Simulation summary

Compound  Space group  Theory  Remark  ΔE_mix vs. Cm GaB4As5 and Cm GaIn4As5 [meV/atom]
monoclinic GaIn3BAs5  Cm, no. 8  AM05  doubtful: it includes the strain energy of another functional's geometry  96.81